Computed values

crystal & space group & system & theory & remark & Mg 2p binding-energy shift from the defect-free crystal in the initial-state approximation (average of 2 atoms 2.5 Å from the defect center) [eV] & Mg 2p binding energy shift relative to defect-free bulk in the initial-state approximation (single atom 3.2 Å from the defect centre) [eV] & Mg 2p binding energy shift relative to defect-free bulk in the initial-state approximation (single atom 3.4 Å from the defect centre) [eV] & Mg 2p binding-energy shift from the defect-free crystal in the initial-state approximation (average of 2 atoms 3.7 Å from the defect center) [eV] & Mg 2p binding energy shift relative to defect-free bulk in the initial-state approximation (single atom 3.9 Å from the defect centre) [eV] & Mg 2p binding energy shift relative to defect-free bulk in the initial-state approximation (single atom 4.5 Å from the defect centre) [eV] \\
\hline
MgO & Fm-3m & B on Mg's site next to Li on Mg's site, charge 0 & r²SCAN & such values missed their lab check, which had only other elements & 0.37 & 0.39 & -0.04 & -0.10 & -0.04 & 0.47 \\